{"formula": "cubic aluminum arsenide", "sg": "No. 216", "case": "Zn_i at the As-terminated core of the 30° Shockley partial, Burgers vector 1/6⟨112⟩, line along ⟨110⟩, glide plane (111), core structure: glide set, with its core atoms paired along the line, one defect per 16.1 Å of line", "xc": "DFT-r2SCAN", "distance from Zn to its nearest atom (in the bulk, charge +2) [Å]": 2.49, "Löwdin charge of Zn (in the bulk, charge +2) [e]": 1.39}